Calculated properties

With v2-sregTM, we obtain for a neutral tin monovacancy (VSn) in trigonal SnPtS₃Te [No. 156] (24-atom supercell) a density of states within about 0.4 eV of the Fermi level of 0.187 states/eV per atom.
With HSE06+D3(BJ), we obtain for sulfur-site chlorine (ClS) (site 2 of 2) in orthorhombic SeS [No. 19] (substitution level 1/16) (remark: doubtful: it includes the strain energy of another functional's geometry) a substitution energy of 0.6 eV.
With DFT-PBEsol, we obtain for tetragonal Cs₂SnCl₂I₂ [No. 139] a lowest optical phonon at the zone centre (negative if imaginary) of 25.46 cm⁻¹.
With vdW-DF3-opt2, we obtain for tetragonal MgPt₂Al [No. 139] a density of states within about 0.2 eV of the Fermi level of 0.275 states/eV per atom and a mean Fermi velocity of 8.903 10⁵ m/s.
Calculations on cubic MnCo₂Sn [No. 225] with PBEsol+DMFT yield a largest lasting moment of a d shell in the paramagnet of 3.514 μB and a largest instantaneous moment of a d shell of 3.670 μB.
Calculations on a neutral Ru vacancy (site 3 of 4) in Ru4IrNiAl6 [P4mm] (48-atom cell, from the pure elements) with DFT (LDA) (remark: doubtful: it includes the strain energy of another functional's geometry) yield a defect formation energy of 1.6 eV.
Calculations on a neutral nickel monovacancy (VNi) (site 2 of 3) in tetragonal CoNi₃CuAl₅ [No. 99] (40-atom host supercell, chemical potentials taken from the elemental phases) with DFT-r2SCAN yield a defect formation energy of 1.2 eV.
With HSE12, we obtain for tetragonal HfZrNi₂Ge₄ [No. 99] a density of states within about 0.4 eV of the Fermi level of 0.370 states/eV per atom.
Calculations on selenium-site antimony (SbSe) (site 3 of 3) in a sheet of In₄Se₃S (substitution level 1/12) with DFT-r2SCAN (remark: doubtful) yield an ionization potential of 6.1 eV.
Calculations on the (110) surface of MgScZr2 [P4mm] (6.7 Å film) with DFT-HSE06 yield a calculated band gap of 0.0 eV.
Calculations on the tetragonal FrLiMgTe₂ (100) surface [No. 119] (t_film = 13.9 Å) with r2SCAN+D3(BJ)-ATM yield a calculated smallest direct gap of 2.252 eV.
With DFT-r2SCAN, we obtain for the hexagonal TiCo₃ (0001) surface [No. 194] (t_film = 6.2 Å) (remark: doubtful) a density of states within about 0.2 eV of the Fermi level of 0.801 states/eV per atom, a spin polarisation near the Fermi level of -67.12 % and a largest spin moment on one atom of 1.605 μB.